Crystal, Symmetry, Theory, Density of states within about 0.4 eV of the Fermi level [states/eV per atom], Highest zone-centre vibration of the computed cell [cm⁻¹], Energy of mixing from PtCd2 and CuCd2 in the Fm-3m structure [meV/atom]
cubic Cu3PtCd8, Pm-3m, HISS, 0.346, 163.0, 6.787